DFT results

Task: estimate the HSE06 on r²SCAN geometries result for an O atom (bonded to 3 In; 2.66 Å from the defect) at an O vacancy holding one H (charge +1; as H on metal; the missing O was bonded to 3 In and 1 Ga; nearest metals Ga at 1.9 Å, In at 2.2 Å, In at 2.4 Å, In at 2.6 Å and Ga at 3.6 Å) in non-crystalline InGaZnO$_{4}$ (remark: such values missed their lab check; a learned potential made the glass).
Answer: electric quadrupole coupling constant C_Q of the O-17 nucleus 5.40 MHz